{"compound": "a free-standing (011) film of 8 cation layers cut from polar orthorhombic (Pca21) ZrO2", "system": "polar axis c, with 1 HF taken up on each face per 38 Å² cell", "method": "r2SCAN+rVV10", "remark": "not checked against measurements; it may have no barrier to the lower form; only metastable", "average cation Bader charge in cation layer 7 (counted from the positive polar surface) [e]": 2.67, "average cation Bader charge in cation layer 8 (counted from the positive polar surface) [e]": 2.68}
{"compound": "a free-standing (011) film of 8 cation layers cut from polar orthorhombic (Pca21) Hf0.5Zr0.5O2", "system": "polar axis c, Hf and Zr in alternate planes, in-plane lattice relaxed, with areas as cut, bare, faces named by its polarization as cut", "method": "r2SCAN+rVV10", "remark": "not checked against measurements; the film left that phase as it relaxed, and what it became depends on the search", "average cation Bader charge in cation layer 7 (counted from the positive polar surface) [e]": 2.63, "average cation Bader charge in cation layer 8 (counted from the positive polar surface) [e]": 2.62}
{"compound": "freestanding (112)-oriented tetragonal HfO2 (P42/nmc) thin film with a thickness of 8 cation layers", "system": "Miller indices refer to a 3.6 × 3.6 × 5.2 Å cell, 2 O per 36 Å² cell on each surface replaced by 2 F each", "method": "r2SCAN+rVV10", "remark": "not checked against measurements; it may have no barrier to the lower form; only metastable", "cation Bader charge averaged over cation layer 7 (layer 1 at the face with the higher vacuum level) [e]": 2.68, "cation Bader charge averaged over cation layer 8 (layer 1 at the face with the higher vacuum level) [e]": 2.70}